{"compound": "orthorhombic As1 Ni3", "space_group": "Cmcm", "method": "r2SCAN", "EFG Vzz (As) [×10²¹ V/m²]": -7.95, "As-site field-gradient asymmetry parameter": 0.01, "modulus of the arsenic nuclear quadrupole coupling e²Qq/h [MHz]": 59.8, "highest zero-field quadrupole resonance frequency of the As nuclei [MHz]": 29.9}
{"compound": "rhombohedral Co8 Mg3 Mn1", "space_group": "R3m", "method": "r2SCAN", "formation energy per atom [eV per atom]": -0.01}
{"compound": "monoclinic Mo1 O33 Ta12", "space_group": "C2", "method": "r2SCAN", "closest Mo–O contact distance [angstrom]": 1.76, "closest Ta–O contact distance [angstrom]": 1.79}
{"compound": "Th2Zn17-type Pr2Fe17", "space_group": "R-3m", "method": "r2SCAN", "real relative permittivity (n² − k²) at 633 nm": 0.06, "imaginary dielectric function ε2(633 nm)": 21}
{"compound": "cubic Co1 F3 Tl1", "space_group": "Pm-3m", "method": "r²SCAN+U", "Co-projected spin moment magnitude from a calculation with spin-orbit coupling [Bohr magnetons]": 2.65}
{"compound": "orthorhombic lithium hydrosulfide", "space_group": "Ama2", "method": "r2SCAN", "mh* along a [m_e]": 0.57, "c-axis hole mass mh,c [m_e]": 2.0, "hole effective mass along the b axis [m_e]": 2.2}
{"compound": "orthorhombic Cu1 Ga2 Ir1", "space_group": "Cmme", "method": "r2SCAN", "unscreened plasma energy of the conduction electrons [eV]": 2.19, "smallest principal Drude plasma energy ħω_p [eV]": 1.99, "first (lowest) plasmon energy [eV]": 18.00, "onset of interband transitions [eV]": 0.42, "solar absorptance of an opaque sample [%]": 48, "luminous transmittance of a 10 nm thick film [%]": 18}
{"compound": "Ta3Rh7", "space_group": "C2/m", "method": "r2SCAN", "closest Ta–Rh contact distance [angstrom]": 2.64}
{"compound": "K2TiSi6O15", "space_group": "P21", "method": "r²SCAN shifted to the HSE06 gap", "lowest photon energy with direct absorption coefficient α_dir ≥ 1 μm⁻¹ [eV]": 5.58, "calculated onset energy in excess of the band gap Eg [eV]": 0.13, "lowest photon energy with direct absorption coefficient α_dir ≥ 10 μm⁻¹ [eV]": 5.96, "absorption coefficient at 589 nm from direct transitions [per μm]": 0.00, "ideal PCE at 0.5 μm absorber thickness (direct transitions only) [%]": 0.0}
{"compound": "monoclinic Cl6 Cs1 Cu1 Ni1", "space_group": "C2", "method": "HSE06", "max. abs. magnetic moment per Ni atom (within atomic spheres) [Bohr magnetons]": 1.67, "max. abs. magnetic moment per Cu atom (within atomic spheres) [Bohr magnetons]": 0.13}
{"compound": "orthorhombic Ru3 Ta5", "space_group": "Cmmm", "method": "r2SCAN", "Ta 5d PDOS per atom integrated over occupied states": 3.9, "centre of gravity of the occupied Ta 5d states with respect to the Fermi energy [eV]": -3.10, "Ru 4d PDOS per atom integrated over occupied states": 7.3, "centre of gravity of the occupied Ru 4d states with respect to the Fermi energy [eV]": -3.61}
{"compound": "HfMnRh2", "space_group": "Fm-3m", "method": "r2SCAN", "reflectance at 450 nm [%]": 45, "reflectance at 550 nm [%]": 44, "reflectance at 633 nm [%]": 47, "reflectance at 650 nm [%]": 47}